formula & case & functional & remark & result \\
\hline
Si$_{3}$N$_{4}$/Al$_{0.25}$Ga$_{0.75}$N system (polar Al$_{0.25}$Ga$_{0.75}$N orientations) & N dangling bond (backed by two Si and one Al) with Se in place of the N (charge +2; 1.4 Å into the amorphous Si3N4 from the interface at the metal face (0001) of Al0.25Ga0.75N; nearest its centre are Se at 0.0 Å, Si at 2.3 Å and Si at 2.3 Å) in a stack & PBEsol on HSE06 geometries & atoms' shifts narrowly missed their lab check; one small model of the interface; includes a wider rearrangement of the stack; its carriers may lie in a trap of the stack's own; a bond of the stack has broken & initial-state N 1s BE shift due to the defect for the atom with the higher of 2 distinct values 3.2 Å from its center 0.71 eV; change in N 1s binding energy on introducing the defect (initial-state model, single-atom value, 3rd highest among 3 kinds of site 3.3 Å from the defect centre) 0.59 eV; defect-induced ΔE$_{B}$(N 1s) (initial state, one atom 3.3 Å from the defect center, 2nd highest of 3 distinct values there) 1.01 eV; initial-state N 1s core-level shift (CLS) in binding energy due to the defect for a single atom at 3.3 Å from its centre (highest in value of 3 inequivalent sites there) 1.13 eV; initial-state Si 2p BE with the defect minus that without it, for one atom 3.3 Å from the defect center 0.71 eV; change in N 1s binding energy on introducing the defect (initial-state model, single atom, lower in value of 2 kinds of site 3.4 Å from the defect centre) 0.63 eV \\
Al$_{2}$O$_{3}$-covered GaN(0001) & interstitial H (charge +1; 2.2 Å into the GaN from the interface at the Ga face (0001) of GaN; nearest its centre are H at 0.0 Å, N at 1.0 Å and Ga at 2.0 Å) in a stack & PBEsol on HSE06 geometries & atoms' shifts narrowly missed their lab check; one small model of the interface; the glass has partly ordered & initial-state N 1s BE with the defect minus that without it, for one atom 2.8 Å from the defect center 0.62 eV; initial-state N 1s BE with the defect minus that without it, for one atom 2.9 Å from the defect center 0.34 eV; change in N 1s binding energy on introducing the defect (initial-state model, single atom, lower in value of 2 kinds of site 3.0 Å from the defect centre) 0.35 eV; initial-state N 1s BE shift due to the defect for the atom with the higher of 2 distinct values 3.0 Å from its center 0.58 eV; initial-state Ga 2p BE with the defect minus that without it, for one atom 3.0 Å from the defect center 0.39 eV; initial-state N 1s BE with the defect minus that without it, for one atom 3.1 Å from the defect center 0.34 eV \\
metal-insulator-metal stack (amorphous SiO$_{2}$, TaN(001) electrodes, O excess of 4.0 atoms/nm²) & interstitial O (3.3 Å into the electrode from the electrode's outer plane; nearest its centre are O at 0.0 Å, Ta at 2.0 Å and Ta at 2.0 Å) in a stack & PBEsol on r2SCAN geometries & atoms' shifts narrowly missed their lab check; one small model of the interface; includes a wider rearrangement of the stack & initial-state N 1s core-level shift (CLS) in binding energy due to the defect for a single atom at 2.4 Å from its centre (highest in value of 3 inequivalent sites there) -0.59 eV; initial-state N 1s BE with the defect minus that without it, for one atom 3.2 Å from the defect center -1.34 eV; initial-state N 1s BE with the defect minus that without it, for one atom 3.4 Å from the defect center -0.06 eV; change in Ta 4f binding energy on introducing the defect (initial-state model, single atom, lower in value of 2 kinds of site 3.4 Å from the defect centre) -0.31 eV; mean initial-state Ta 4f core-electron binding energy shift (ΔCEBE) induced by the defect on 2 atoms lying 3.4 Å from its centre, the higher in value of 2 classes at that radius -0.11 eV; initial-state N 1s BE with the defect minus that without it, for one atom 3.5 Å from the defect center 0.23 eV \\
Si3N4 on Si(001) & interstitial H (charge -1; 1.0 Å into the Si from the interface; nearest its centre are H at 0.0 Å, Si at 1.5 Å and N at 2.2 Å) in a stack & PBEsol on HSE06 geometries & atoms' shifts narrowly missed their lab check; one small model of the interface & initial-state N 1s BE with the defect minus that without it, for one atom 3.4 Å from the defect center -0.12 eV; initial-state N 1s BE with the defect minus that without it, for one atom 3.6 Å from the defect center -0.32 eV; initial-state Si 2p BE with the defect minus that without it, for one atom 3.7 Å from the defect center -0.17 eV \\